DFT results

NbAu₈ [I4/mmm, tetragonal], (210) slab | r2SCAN | vacuum work function 4.72 eV
barium sulphate [I4₁/amd, tetragonal] | HSE06 | theoretical minimum vertical gap between the valence and conduction bands 7.74 eV